First-principles data

r2SCAN run on B substituting for Si at the Σ5 (310)[001] symmetric tilt grain boundary in fluorite NiSi2, substituting for Si 0.4 Å from the boundary plane, one solute atom per 0.92 nm² (remark: not checked against measurements; the solute relaxes over 1 Å off that site) finished: impurity segregation energy with respect to a substitutional lattice site in bulk NiSi2 (negative if bound) = -0.26 eV